First-principles data

formula; system; functional; remark; result
amorphous Ta2O5 with 4.7 OH groups/nm²; "N atom (in C4H14N2OZr; bonded to H, 2 C and Zr; donating an H bond to O) of the adsorbed product of the step O-Zr(NMe2)3* + H2O → O-Zr(NMe2)2(OH)* + HNMe2 (earlier: Zr(NMe2)4 binds at O-H and loses NMe2 as HNMe2), coverage 0.79 × 10¹⁴ cm⁻²"; HSE06 ΔSCF on r2SCAN+rVV10 geometries; "its lab check passed, but had no case like this; one small patch, and a learned potential made the glass; the surface is metastable, as it has a lower form; one NMe2 had taken a further hydrogen beforehand, which the equation doesn't show; the product may have lower forms"; core-level N 1s binding energy (from the vacuum level of the adsorbate-free surface, calibrated to one measured line) 404.84 eV
β-Si3N4(0001) with 6.0 NH2 and 6.0 NH per nm²; "N atom (in a molecule with no bond to the surface; bonded to N and C) of intact adsorbed benzotriazole, coverage 0.67 per nm²"; PBEsol ΔSCF on r2SCAN+rVV10 geometries; "its lab check passed, but had no case like this; less sure, as electrons probably drifted into a level that the hole pulls down"; "core-level N 1s binding energy (from the vacuum level of the adsorbate-free surface, calibrated to one measured line) 403.55 eV; core-level N 1s binding-energy shift (relative to the substrate's own line) 3.00 eV"